Computed values

Ir(C2H4)2(acac) adsorbed on Ir(211) precovered with 4.4 Al per nm², 1.82 nm² cell, acac: acetylacetonate by rev-vdW-DF2 (remark: this method missed its lab check on clean surfaces; an adsorbed state may be short-lived) → adsorption energy (negative if bound) -3.59 eV
single Ge atom adsorbed on clean TiN(111) with Ti as the outermost layer by transition-state theory on rev-vdW-DF2 (remark: the same calculation in r2SCAN+rVV10 missed its lab check on barriers; the program warned about an electronic state) → rate per path of hopping in the easiest direction (25 °C) 1.8e+08 s⁻¹, rate per path of hopping in the easiest direction (100 °C) 1.3e+09 s⁻¹, rate per path of hopping in the easiest direction (250 °C) 1.1e+10 s⁻¹, rate per path of hopping in the easiest direction (400 °C) 3.8e+10 s⁻¹
non-crystalline Al2O3 layer over a non-crystalline SiO2 underlayer, Si atom (bonded to 3 O at 1.60 to 1.62 Å and 1 Si at 2.37 Å; 1.3 Å from the defect's centre; 4.1 Å into the amorphous SiO2 from the interface) at an O vacancy (charge 0; 3.1 Å into the amorphous SiO2 from the interface) in a stack by r2SCAN ΔSCF on HSE06 geometries (remark: atoms' shifts narrowly missed their lab check; one small model of the interface; the frozen core made Si's shifts 12% too large in test molecules) → core-level Si 2p binding-energy shift (relative to the same atom without the defect) -0.62 eV
monoclinic hafnia in P21/c, No. 14, barium–tantalum defect pair (Ba_Hf–Ta_Hf), charge -2, spin 1/2, about C1 symmetry, nucleus: O with 1 Ta at 2.06 Å and 2 Hf at 2.08 to 2.14 Å, 2.06 Å from the atom with the most spin by HSE06 → isotropic ¹⁷O hyperfine coupling a 3.70 MHz, axial ¹⁷O hyperfine coupling b (A∥ = a + 2b) -3.51 MHz, quadrupole coupling eQVzz/h of ¹⁷O 2.06 MHz, field-gradient asymmetry η 0.83, net spin on the atom (in its Voronoi cell) 0.037 electrons, net p spin on the atom (in its PAW sphere) 0.004 electrons
dissociation of adsorbed Cu(CH3N(CH3)CH2C(CH3)O) into adsorbed Cu and adsorbed CH3N(CH3)CH2C(CH3)O on the Al/Cu-terminated (001) surface of η2-CuAl, indexed with b < c < a by harmonic transition-state theory on r2SCAN+rVV10//rev-vdW-DF2 (remark: the same calculation in rev-vdW-DF2 missed its lab check on barriers; the saddle has no imaginary mode on a rigid slab) → log10 of the forward rate constant in s⁻¹ (200 °C) 4.6, log10 of the forward rate constant in s⁻¹ (300 °C) 6.0, log10 of the forward rate constant in s⁻¹ (400 °C) 7.0, log10 of the backward rate constant in s⁻¹ (300 °C, per site at unit coverages) 7.1
gaseous InBr3(OMe2), name: tribromo(dimethyl ether)indium by G0W0@ωB97X-D3(BJ)//ωB97X-D3(BJ) → binding energy of occupied level 1 (counted from the highest, with levels of like energy grouped) 10.5 eV
GaN(0001) with 75 % Cl coverage relative to top-layer Ga, etch step *GaCl + *N + HF(g) + HF(g) → *GaCl-F + *N-H + HF(g), where F is shared with Ga and Ga (HF splitting its H-F bond over GaCl and N, with a second HF as the proton's relay), site with one N atom initially bonded to four Ga atoms (1.93, 1.94, 1.95, 1.98 Å), 1.05 nm² surface cell by ωB97M-V//r2SCAN+rVV10 (remark: not checked against measurements; a better way to the gas may need less; other bonds change too; the polar slab has an unscreened field; the product isn't quite the equation's) → desorption energy of the gaseous product 0.06 eV
ruthenium (Ru) in P63/mmc, No. 194, pair of substitutional tungsten (replacing ruthenium) and interstitial carbon atoms, supercell of 96 sites, pair distance 2.07 Å, 4 shared host neighbours, C with 5 neighbouring Ru by r²SCAN → shortest C-Ru distance 1.96 Å
second transition state in the aqueous oxidation of the Ge-Ge bond of GeH2(OH)-GeH3 (a cluster model of germanium) by ClO⁻, 3 further explicit waters, etchant at 1 mol/L, multistep oxidation; at this point: Ge-O forms, Ge-Ge breaks and O-Cl breaks by ωB97M-V/SMD//B3LYP-D4 → Ge-Ge Wiberg bond order (bond to the leaving group) 0.68, intrinsic atomic orbital charge on the central Ge 0.80 e, intrinsic atomic orbital charge on the leaving Ge 0.27 e
aq. reaction producing SeH(GeH3) + GeH2F(OH) from HF + Se(GeH3)(GeH2OH), non-ionized species at 1 mol·L⁻¹ in pure water, solvent not modeled explicitly by ωB97M-V/SMD//B3LYP-D4 (remark: checked against only a few measurements; the continuum hydrates HF too weakly) → Gibbs energy of reaction at 25 °C -15.8 kJ/mol, electronic energy of reaction -3.0 kJ/mol
reaction dmap* → CH3N(CH3)CH2C(CH3)O* + H* on Al/Ni-terminated NiAl(110) precovered with 2.4 dmap per nm², 1.64 nm² cell, dmap: 1-dimethylamino-2-propoxide by optB88-vdW//rev-vdW-DF2 (remark: the same calculation in rev-vdW-DF2 missed its lab check on clean surfaces' barriers; the layer rearranges into a lower form than its reference; the layer has a lower arrangement that the search missed; the layer rearranges into a higher form than its reference, and a lower one may exist) → reverse activation barrier from the separately adsorbed products 0.51 eV
acid hydrolysis of the In–As bond in the InAs cluster model In(OH)2(H2O)-AsH2 by aqueous H3O⁺, hydrolysis, 1 extra explicit water, 1 M etchant by ωB97M-V/SMD//B3LYP-D4 (remark: this method missed its lab check; the metal has fewer neighbors than in many solids, so may react far more easily than its film; the metal may hold too few waters; with so few waters the barrier may be far off; ωB97M-V's barriers on metals are below measured ones) → Gibbs energy barrier at 25 °C (largest rise from the reactants or any minimum reached first) 115.9 kJ/mol, log10 of the Eyring rate per bond in s⁻¹ (25 °C, 1 mol/L of etchant) -7.5
non-crystalline HfO2 layer over a non-crystalline Al2O3 underlayer, Hf atom (bonded to 6 O at 2.02 to 2.41 Å; 2.2 Å from the defect's centre; 3.6 Å into the amorphous HfO2 from the interface) at an O vacancy (charge 0; 5.1 Å into the amorphous HfO2 from the interface) in a stack by r2SCAN ΔSCF on HSE06 geometries (remark: atoms' shifts narrowly missed their lab check; one small model of the interface; the frozen core made Hf's shifts 21% too large in test molecules) → core-level Hf 4f binding-energy shift (relative to the same atom without the defect) -0.45 eV
the reaction CH3OH* → CH2OH* + H* on Mo(321) precovered with 3.0 (CH3)3CN per nm², 1.67 nm² cell by harmonic transition-state theory on optB88-vdW//rev-vdW-DF2 (remark: the same calculation in rev-vdW-DF2 missed its lab check on clean surfaces' barriers; the layer has a lower arrangement that the search missed; the layer rearranges into a higher form than its reference, and a lower one may exist; the search may have missed a lower arrangement of the layer) → log10 of the forward rate constant in s⁻¹ (200 °C) 4.2, log10 of the forward rate constant in s⁻¹ (300 °C) 5.7, log10 of the forward rate constant in s⁻¹ (400 °C) 6.7, log10 of the backward rate constant in s⁻¹ (300 °C, per site at unit coverages) -1.4
amorphous In-Ga oxide (In:Ga = 3:1), Ga atom (bonded to 6 O at 1.87 to 2.17 Å), defect-free, quenched sample 5 by r²SCAN (remark: such values missed their lab check; a learned potential made the glass) → quadrupole coupling C_Q of ⁷¹Ga 13.5 MHz, field-gradient asymmetry η 0.65
clean C54-TiSi2(001), S atom (bonded to 2 Si and Ti of the surface) of reacted SF4 (split into S (on Si and Ti), 3 × F (on Ti) and F (on Si and Ti)), surface coverage 0.64 nm⁻² by r2SCAN+rVV10 (remark: the thin slab distorts; the surface is metastable, as it has a lower form; other products may be lower) → bond length S-Si (to the surface) 2.23 Å, bond length S-Ti (to the surface) 2.50 Å, height above the adsorbate-free surface's top heavy atom 1.4 Å
acidic hydrolysis of Si(SiH3)3–Br (a cluster model for Si after halogen-based etching) at its Si–Br bond by H3O⁺ in water, no extra explicit H2O, [etchant] = 1 M, direct route, no adduct by ωB97M-V/C-PCM//B3LYP-D4 (remark: this method missed its lab check; the change with temperature is unreliable; with so few waters the barrier may be far off) → log10 of the Eyring rate per bond in s⁻¹ (80 °C, 1 mol/L of etchant) -16.0, log10 of the Eyring rate per bond in s⁻¹ (160 °C, 1 mol/L of etchant) -11.9
zinc-blende ZnSe in F-43m, Cl on Se's site next to interstitial H, charge 0, C2v symmetry, local vibrational mode: the highest of 4, an asymmetric Zn-H-Zn stretch by HSE06 at r2SCAN's lattice (remark: rough, as the stretch pulls hard on its neighbours) → harmonic wavenumber (64-site cell, one k-point) 1624 cm-1
one antimony atom adsorbed on the bare (0001) face of β-phase Si3N4, not reacted with the substrate by r2SCAN+rVV10 (remark: this method missed its lab check; the surface is metastable, as it has a lower form) → binding energy against the free atom (positive if bound) 3.07 eV
monoclinic ZrO2 in P21/c, F on O's site next to Ti on Zr's site, charge -1, spin 1, on the O site with 3 Zr at a mean 2.09 Å, about C1 symmetry, nucleus: Zr with 7 O at 2.09 to 2.27 Å, 3.28 Å from the atom with the most spin by DD-PBE0 on HSE06 geometries → net spin on the atom (in its Voronoi cell) 0.036 electrons
(111)-oriented bixbyite In2O3 with a bare surface, surface O atom (bonded to N of the adsorbate; 1.7 Å above the adsorbate-free surface's top heavy atom) beside reacted NF3 (split into NO (with O from the slab, on O) and 3 × F (on In)), surface coverage 0.56 nm⁻² by HSE06 ΔSCF on r2SCAN+rVV10 geometries (remark: its lab check passed, but had no case like this; other products may be lower; less sure, as electrons probably drifted into a level that the hole pulls down) → core-level O 1s binding energy (from the vacuum level of the adsorbate-free surface, calibrated to one measured line) 539.01 eV, core-level O 1s binding-energy shift (relative to the substrate's own line) 4.11 eV
aqueous Ge(OH)3-OSiH3 + H3PO4 reaction (Ge–O cleavage, SiGe oxide cluster model), no explicit water beyond the model, etchant concentration 1 mol·L⁻¹, associative mechanism by PBE0-D3(BJ)/SMD//B3LYP-D4 (remark: this method missed its lab check) → Gibbs energy of the reactant complex relative to the separated reactants (25 °C) 8.5 kJ/mol, Gibbs energy of the first transition state relative to the separated reactants (Ge-O forms and H transfer, 25 °C) 42.0 kJ/mol, Gibbs energy of the intermediate relative to the separated reactants (adduct, 25 °C) 33.6 kJ/mol, Gibbs energy of the second transition state relative to the separated reactants (Ge-O breaks, 25 °C) 37.2 kJ/mol, Gibbs energy of the product complex relative to the separated reactants (25 °C) 12.3 kJ/mol
V_O filled by two H in amorphous In-Ga-O, In:Ga = 1:2, average over sites by HSE06 (remark: a learned potential made the glass; not checked against measurements; only 4 of 8 sites gave a value; a larger cell would probably lower r2SCAN's barrier at some sites) → lowest single-hop barrier (charge 0, from two H on metals to one H on metal and a hydroxyl) 1.01 eV, lowest single-hop barrier (charge 0, from two H on metals to H2) 1.65 eV
O-site F dopant in low-density a-InGaZnO4 (5.53 g/cc), O site with d(O–Ga) = 1.85 Å and d(O–Zn) = 1.87, 1.97 Å in the defect-free cell by HSE06 (remark: a learned potential made the glass; not checked against measurements; one site in one model; may include the glass's own relaxation) → Fermi level, counted upwards from the conduction band minimum, at which the ion takes two electrons and parts into a neutral O vacancy and a distant ion (charge +1) 0.81 eV